Computed values

formula, space group, system, method, shear modulus [GPa], Young's modulus [GPa], observed
ScU4N5, R-3m, -, r2SCAN, 101, 258, -
Fe3SnGe, No. 166, -, r2SCAN, 49, 126, -
Ba3Sn5, No. 63, -, r2SCAN, 20, 49, -
MgPt2Ge, P63/mmc, -, r2SCAN, 47, 127, -
Hf2ZrN2, No. 165, -, r2SCAN, 132, 330, -
IrNb9Se20, No. 2, -, r²SCAN+rVV10, 25, 61, -
Mg2Al2Se4S, No. 156, -, r²SCAN+rVV10, 23, 58, -
Mn2Ti3O8, No. 12, -, r²SCAN+U+rVV10, 41, 114, -
MgIn7Nb8F48, No. 148, -, PBEsol, 4, 9, -
NbCu3, No. 59, -, r2SCAN, 59, 160, -
SrIrIn2, Cmcm, -, r²SCAN+rVV10, 29, 75, -
In6MoO12, No. 148, -, r2SCAN, 68, 179, -
Sc5Se4S, R-3m, -, r²SCAN+rVV10, 49, 125, -
Cs2Ga2As2O, No. 12, -, r²SCAN+rVV10, 23, 56, -
InO, I4/mmm, -, r2SCAN, 27, 75, -
LaGaSn, No. 156, -, r²SCAN+rVV10, 42, 104, -
SnIrO4, P21/c, -, r2SCAN, 99, 261, -
Tm2Mn2Co15, No. 166, -, r2SCAN, 66, 174, -
Ag2NiGeO4, No. 10, -, r²SCAN+U, 47, 129, -
CoSn3, Cmce, -, LDA, 53, 135, CoSn3 (phase not stated): Young's modulus 98 GPa
VMn3P4, Pm, no spin, r2SCAN, 135, 332, -
Sc3AsTe3, P21/m, -, r2SCAN, 31, 76, -
ZrCd7Zn8Sn16Sb32, No. 81, -, r²SCAN+rVV10, 22, 56, -
Ti2MoZn, No. 225, -, r2SCAN, 49, 134, -